According to DFT-r2SCAN, Ga3O8ScZn2 in R-3m, no. 166 has a volume of 10.7 Å3/atom.